compound & symmetry & case & method & result \\
\hline
orthorhombic WMoAlB2 & Cmcm, no. 63 & spin-orbit: if heavy & the Boltzmann equation for a metal (r²SCAN, scaled by Ziman's formula, with PBEsol's spin-orbit correction) & ρph(77 K) from Ziman's resistivity formula 1.20 uOhm cm \\
monoclinic YTa3O6 & C2/m, no. 12 & - & DFT (r2SCAN) & V/N 13 Å3/atom \\
tetragonal AlBP2 & I-42d, no. 122 & carriers: electrons & a thermal average over PBEsol's bands (fitted to HSE06's) & HSE06 conductivity effective mass of electrons 0.340 m0 \\
rhombohedral Li2Ca6Sc4O11 & R3m, no. 160 & wavelength: 555, thickness: 200 & DFT (r2SCAN) & minimum plasma energy over polarizations 0.01 eV; second-highest principal plasma energy divided by the highest 1; width of the transparency window above the lowest plasmon 0.00 eV; reflectance at 555 nm 6 %; plasmonic figure of merit −ε′/ε″ at 555 nm 0.00; CIE 1976 lightness (L*) 34 \\
orthorhombic Y4C5(201) slab & Pbam, no. 55 & - & DFT (r2SCAN) & γ_surf 1.0 J/m2 \\
orthorhombic Si2(CN2)N2 & Aea2, no. 41 & - & DFT (r2SCAN) & V/N 13 Å3/atom \\
trigonal sodium lutetium fluoride & P-3, no. 147 & - & hybrid DFT (HSE06) & theoretical Eg (direct) 9.41 eV \\
ScTiB4 & P6/mmm & spin-orbit: if heavy & phonons alone in r²SCAN, at 300 K & resistivity due to electron-phonon scattering at 300 K 7.12 uOhm cm; conduction-electron mean free path at 300 K calculated with r2SCAN plus any correction for spin-orbit interaction 17.2 nm \\